formula  symmetry  case  functional  electronic DOS in a window of about ±0.2 eV centered on the Fermi energy [states/eV per atom]
Y3PdAl3Si2 (10-10)  P-62m  film thickness 5.9 Å  PBEsol  0.378
Sc4Pd2AuIn  R-3m  (11-20) surface, 4.7 Å film  HSE06  0.651
SrScHfPt2  I-4m2  -  rev-vdW-DF2  0.878
ScNi (110)  Pm-3m  film thickness 8.8 Å  LDA  0.619